First-principles data

DFT-PBEsol gives Nb3Sn (space group Pm-3n) (on the lattice of Nb3Ge) a DOS within ~0.2 eV of EF of 1.322 states/eV per atom.
MACE-MPA-0 (machine-learned potential) gives HfTa3Si4 (space group Pmma, no. 51) a volume of 16.0 Å³ per atom.
DFT-HSE06 predicts that Ga5AlAs6 (space group R3, no. 146) has a theoretical band gap Eg of 1.14 eV.
DFT-PBE predicts that BiGaO3 (space group Pm-3m) has a theoretical smallest direct gap of 1.965 eV.